MoOCl$_{4}$* dissociation to MoOCl$_{3}$* + Cl* on CH$_{3}$/Mo(321) with 7.2 CH$_{3}$ species/nm², periodic surface cell of 1.11 square nanometres; harmonic transition-state theory on rev-vdW-DF2 (remark: this method missed its lab check on clean surfaces' barriers; the saddle has no imaginary mode on a rigid slab; the layer rearranges into a higher form than its reference, and a lower one may exist; the search may have missed a lower arrangement of the layer; any barrier to entering the layer is left out; may be too fast, as any rise to the separated fragments isn't counted); log10(s$_{r}$) at 300 °C, with s$_{r}$ the reactive sticking coefficient without blocking by the layer 0.0
antipolar Pbca Hf$_{0.5}$Zr$_{0.5}$O$_{2}$ (100) slab in vacuum (6 cation layers), indexed using lattice parameters 10.0, 5.2 and 5.1 Å, Hf planes alternating with Zr planes, 1 exchange(s) of type O → 2 Cl per 27 Å² on each of the two surfaces; r2SCAN+rVV10 (remark: not checked against measurements); surface stress component parallel to the 5.06 Å lattice vector (positive = tensile) -4.21 N/m; τ$_{⊥}$ (surface stress normal to the 5.06 Å cell edge, tension positive) -2.13 N/m; absolute off-diagonal component of the surface stress tensor, with one axis along the 5.06 Å cell edge 0.00 N/m
gas-phase formation of W(CH$_{3}$)$_{2}$Cl$_{3}$ and Al(CH$_{3}$)$_{2}$Cl from W(CH$_{3}$)Cl$_{4}$ and Al(CH$_{3}$)$_{3}$ via ligand exchange; CCSD(T)//ωB97X-D3(BJ) (remark: not checked against measurements; strong spin-orbit coupling is left out); H(products) − H(reactants) at 298 K -75.3 kJ/mol
rutile TiO2 [P42/mnm], Ir on Ti's site, net spin 2 μB at charge +3 and 3 μB at charge +2; HISS (remark: the spin is unsure; the carrier changes its orbital on the way; depends on the cell's size; the host also self-traps holes; such barriers missed their lab check, and real ones can be far lower); Marcus barrier for valence-band hole capture by the +2 charge state 0.03 eV
monoclinic-phase (001) HfO$_{2}$ on top of a-SiO$_{2}$, Hf atom (bonded to 5 O at 1.95 to 2.12 Å; 2.1 Å from the defect's centre; 1.7 Å into the monoclinic HfO2 from the interface) at an O vacancy (charge +2; 0.8 Å into the monoclinic HfO2 from the interface) in a stack; PBEsol ΔSCF on HSE06 geometries (remark: atoms' shifts narrowly missed their lab check; one small model of the interface; the frozen core made Hf's shifts 21% too large in test molecules; not converged with the cell's size); Hf 4f binding energy shift with respect to the same atom without the defect 1.36 eV; Hf 4f chemical shift due to initial-state effects, relative to the same atom in the defect-free system 1.45 eV
the gas-phase dissociative ionization e⁻ + Ge(Me-amd)2 → Ge(Me-amd) + Me-amd⁺ (rearranged) + 2 e⁻, Me-amd: N,N'-dimethylacetamidinato; B2GP-PLYP-D3(BJ)//ωB97X-D3(BJ) (remark: not checked against measurements); thermochemical threshold at 0 K 11.31 eV
the gas-phase ligand exchange Cu(dmap)2 + BCl3 → Cu(dmap)Cl + BCl2OCH(CH2N(CH3)2)(CH3), dmap: 1-dimethylamino-2-propoxide; ωB97M-V//ωB97X-D3(BJ) (remark: not checked against measurements; the saddle lies below the separated products); activation enthalpy at 298 K relative to the separated reactants on the doublet surface -150.6 kJ/mol
(111) facet of In$_{2}$O$_{3}$ in the bixbyite structure, hydroxylated to 3.4 bridging OH per nm², C atom (in C2H5O; bonded to 3 H and C) of the adsorbed product of the step OH* + EtOH → OEt* + H2O, 0.56 nm⁻² coverage; PBEsol ΔSCF on r2SCAN+rVV10 geometries (remark: not checked against measurements; the product may have lower forms); C 1s core-level shift relative to C bonded to 3 H and C in gas-phase EtOH -1.59 eV
hydroxylated α-Al$_{2}$O$_{3}$(0001) with 15.3 bridging OH/nm², reaction O-AlMe(OiPr)* + O3 → O-Al(OiPr)(OOOMe)* (oxidant's insertion; following O-H* + AlMe2(OiPr) → O-AlMe(OiPr)* + CH4; the grafted Al is bonded to one O and one OH of the surface), 1.37 nm² simulation cell; RPBE//r2SCAN+rVV10 (remark: not checked against measurements); adsorption energy before reaction (negative if bound) 0.03 eV
interstitial Ru inside the layer in free-standing monolayer 2H-WSe2; HSE06 (remark: the same atoms are lower as another defect; such sites, shapes and spins missed their lab check); total magnetic moment (spin only) in charge state +1 1 Bohr magnetons; shortest Ru–W interatomic distance at charge +1 2.33 Å; Bader charge of the Ru atom in charge state +1 -0.02 e; total magnetic moment (spin only) in charge state 0 0.0 Bohr magnetons; shortest Ru–W interatomic distance at charge 0 2.17 Å; Bader charge of the Ru atom in charge state 0 -0.13 e
α-cristobalite SiO2(101) with 4.9 single silanols per nm², reaction O-InEt2* + O3 → O-InEt(OOOEt)* (oxidant's insertion; following O-H* + InEt3 → O-InEt2* + C2H6; the grafted In is bonded to one O and one OH of the surface), 1.63 nm² cell; r2SCAN+rVV10 (remark: its electronic state is in doubt); zero-point vibrational contribution to the energy of the activated complex, relative to the separated reactants -0.04 eV
monoclinic ZrO$_{2}$ [P2$_{1}$/c], hafnium dopant on a zirconium site paired with a chlorine dopant on an oxygen site, charge 0, spin 1/2, on the O site with 3 Zr at a mean 2.09 Å, about C1 symmetry, nucleus: Cl with 1 Hf at 2.42 Å, 2 Zr at 2.44 to 2.59 Å and 3 O at 2.65 to 2.70 Å, part of the defect, 2.44 Å from the atom with the most spin; DD-PBE0 on HSE06 geometries (remark: the sign means little, as η is near 1); C$_{Q}$(³⁵Cl) 10.1 MHz
Si–O bond cleavage in the low-k organosilicate cluster model Si(OSiH$_{3}$)(CH$_{3}$)$_{2}$–OSiH$_{3}$ by HF with H$_{3}$PO$_{4}$ in aqueous solution, microsolvated by 3 additional H2O, c(preassociated etchant) = 1 mol/L, associative path; r2SCAN-D4/SMD//B3LYP-D4 (remark: this method missed its lab check); free energy of activation ΔG$_{act}$ (25 °C, max. rise from reactants or any prior minimum) 82.4 kJ/mol; log10 of the Eyring rate constant per bond (s⁻¹) at 25 °C and 1 M preassociated etchant -1.6
wurtzite ZnO co-doped with Na (16.7% of cation sites) and B (16.7% of cation sites), zero stress, one Zn$_{32}$Na$_{8}$B$_{8}$O$_{48}$ special quasirandom structure (SQS); r2SCAN+rVV10; effective coordination number of Zn 3.7; average bond length of Zn 1.956 Å; effective coordination number of Na 4.0; average bond length of Na 2.216 Å; effective coordination number of B 3.1; average bond length of B 1.406 Å
tetragonal P42/nmc Hf$_{0.5}$Zr$_{0.5}$O$_{2}$ co-doped with Gd on 12.5% of cation sites and F on 6.25% of anion sites, zero stress, one Hf$_{14}$Zr$_{14}$Gd$_{4}$O$_{60}$F$_{4}$ special quasirandom structure (SQS); r2SCAN (remark: the same calculation in r2SCAN+rVV10 missed its lab check; the tetragonal cell is distorted, and is tetragonal only on average); mean static dielectric constant at fixed strain 43.6; lowest principal static dielectric constant at constant strain 21.2; middle eigenvalue of the static dielectric tensor at fixed strain 48.5; largest principal static relative permittivity ε^S 61.2
amorphous In-Zn oxide (In:Zn = 2:1), In atom (with a share of the trapped electrons; neighbours O at 2.13, 2.17, 2.19 and 2.33 Å; nearest metal In at 2.98 Å; 3.35 Å from the defect) at interstitial H (charge -1; as a hydroxyl; nearest metals In at 2.4 Å, In at 2.5 Å, Zn at 2.6 Å, In at 2.7 Å and In at 2.8 Å); LAK on r2SCAN geometries (remark: such values missed their lab check, which had only other elements; a learned potential made the glass; it may ionize in a larger cell; metals trap two of the electrons, and in HSE06 such forms are almost never as stable as charge +1; includes a lasting rearrangement of the glass); ¹¹⁵In quadrupole coupling C_Q (eQV_zz/h) -166 MHz; quadrupolar asymmetry parameter η$_{Q}$ 0.71
(01$\bar{1}$2) InF$_{3}$ surface, ligand transfer F* + AlCl(CH3)2 → CH3* + AlFCl(CH3), which hands CH3 to a top In atom (originally bonded to 6 F; already with 2 CH3 in place of as many F), in-plane supercell area: 1.17 nm2; HSE06-D3(BJ)//r2SCAN+rVV10 (remark: not checked against measurements; other bonds change too); reaction energy from the separated reactants to the separated products -0.15 eV; final-state energy before desorption, relative to the separated reactants -2.99 eV; desorption energy of the volatile product 2.84 eV
surface reaction SiClOCH(CH$_{3}$)$_{2}$_ads → SiOCH(CH$_{3}$)$_{2}$_ads + Cl_ads on C54-type TiSi$_{2}$(131) terminated by both Si and Ti atoms (axis convention a < b < c); RPBE//rev-vdW-DF2 (remark: not checked against measurements); energy change of the surface reaction, each species adsorbed on its own -0.54 eV
splitting of SiH$_{3}$SiH$_{2}$SiH$_{2}$* into SiH$_{3}$SiH$_{2}$* + SiH$_{2}$* on the mixed cobalt/silicon-terminated CoSi$_{2}$(110) surface; harmonic transition-state theory on optB88-vdW//rev-vdW-DF2 (remark: the same calculation in rev-vdW-DF2 missed its lab check on barriers; a bond is so stretched that an adsorbate may be little more than its pieces; the barrier may be far too high, as the path may not begin at the reactant's lowest pose); log10 k$_{f}$(200 °C) in s⁻¹ 7.0; log10 k$_{f}$(300 °C) in s⁻¹ 8.1; log10 k$_{f}$(400 °C) in s⁻¹ 8.8; log10 of the reverse rate constant in s⁻¹ at 300 °C, per site at unit coverages 5.2
non-crystalline In-Ga oxide of metal composition In:Ga = 2:1, Ga atom (neighbours O at 1.89, 1.89, 1.94, 2.04 and 2.04 Å; nearest metal Ga at 3.08 Å; 3.77 Å from the defect) at interstitial H (charge +1; as a hydroxyl; nearest metals In at 2.6 Å, In at 2.8 Å, In at 2.8 Å, Ga at 3.3 Å and In at 3.6 Å); HSE06 on r2SCAN geometries (remark: such values missed their lab check; a learned potential made the glass); ⁷¹Ga quadrupole coupling constant (C_Q) 21.0 MHz; quadrupolar asymmetry parameter η$_{Q}$ 0.66
am-Ga$_{2}$O$_{3}$, O atom (bonded to 3 Ga; 3.23 Å from the defect) at an O vacancy holding one H (charge -1; as H on metal; the missing O was bonded to 3 Ga; nearest metals Ga at 1.4 Å, Ga at 1.5 Å, Ga at 2.6 Å, Ga at 2.8 Å and Ga at 3.4 Å); LAK on r2SCAN geometries (remark: such values missed their lab check; a learned potential made the glass; the structure isn't a minimum in HSE06; metals trap two of the electrons); ¹⁷O quadrupolar coupling constant C_Q 4.95 MHz
GaAl$_{3}$P$_{4}$ (gallium aluminum phosphide) [P$\bar{4}$3m], molybdenum dopant on a gallium site, ordered alloy; DD-RSH-CAM (remark: less sure for a partly filled d or f shell); (1+/0) charge transition level above the VBM 1.38 eV; donor ionization energy (1+/0) 1.08 eV; acceptor ionization energy (0/1-) 2.00 eV; (0/1-) charge transition level below the CBM 0.46 eV
H loss from RuH$_{2}$(PF$_{3}$)$_{4}$* to give RuH(PF$_{3}$)$_{4}$* and H* on the Al-terminated (100) facet of RuAl already carrying 14.9 Al adatoms per nm², periodic surface cell of 1.61 square nanometres; rev-vdW-DF2 (remark: the layer is metastable); length of the breaking Ru-H bond in the transition state 1.97 Å; ν‡ (magnitude of the imaginary frequency, fixed slab) 171 cm⁻¹; net charge on the adsorbate at the saddle point (Bader partitioning) -0.82 e; ZPE correction to the forward barrier -0.13 eV
a-InGaZnO (In:Ga:Zn = 2:1:2), O atom (bonded to 2 In and 1 Ga; 2.75 Å from the defect) at an O vacancy with one H 3.5 Å away (charge -1; as H on metal; the missing O was bonded to 2 In and 1 Zn; the metals nearest to the vacant site are In at 1.6 Å, Zn at 1.7 Å, Zn at 1.8 Å, In at 3.6 Å and Zn at 4.0 Å); r2SCAN (remark: such values missed their lab check; a learned potential made the glass; metals trap two of the electrons, and in HSE06 such forms are almost never as stable as charge +1); ¹⁷O quadrupolar coupling constant C_Q 5.88 MHz; quadrupolar asymmetry parameter η$_{Q}$ 0.36